r2SCAN predicts that a neutral Sb vacancy in Ag2SbAlS4 (P1) (32-atom cell, from the pure elements) (remark: doubtful: it includes the strain energy of another functional's geometry) has an E_f of 2.15 eV.